Task: estimate the r2SCAN+rVV10 result for a top Zr atom (originally bonded to 6 F; already out on the surface, 6.4 Å from its lattice site) carrying 1 OH (the surface has 1 F fewer) on fluorine-terminated m-ZrO2(-111) with a F surface density of 18.0 nm⁻² (in a rebuilt form of the surface, 1.33 nm² cell) (remark: includes a rearrangement of the surface; the surface has many rebuilt forms, and lower ones may exist; the surface is metastable, as it has a lower form).
Answer: atomic charge of Zr from Bader analysis 2.81 e, overall QTAIM (Bader) charge of the ligands -0.62 e, displacement of the Zr atom away from the surface -2.73 Å, bond length from the Zr atom to its nearest bonded surface atom 2.04 Å and no. of Zr-surface bonds left 6

Q: What does r2SCAN+rVV10 give for a top Zr atom (originally bonded to 6 F) carrying 2 H (the surface has 2 F fewer) on amorphous-phase ZrF4 (1.39 nm² cell) (remark: one site of one small amorphous model)?
A: The atomic charge of Zr from Bader analysis is 2.73 e, the overall QTAIM (Bader) charge of the ligands is -1.04 e, the displacement of the Zr atom away from the surface is -0.45 Å, the bond length from the Zr atom to its nearest bonded surface atom is 2.02 Å and the no. of Zr-surface bonds left is 4.

Q: What does r2SCAN+rVV10 give for the added Zr atom (originally bonded to 6 F) carrying 3 I (the surface has 3 F fewer) on β-ZrF4(100) with one added ZrF4 unit (1.54 nm² cell)?
A: The atomic charge of Zr from Bader analysis is 2.39 e, the overall QTAIM (Bader) charge of the ligands is -1.42 e, the displacement of the Zr atom away from the surface is 0.29 Å, the bond length from the Zr atom to its nearest bonded surface atom is 2.07 Å and the no. of Zr-surface bonds left is 3.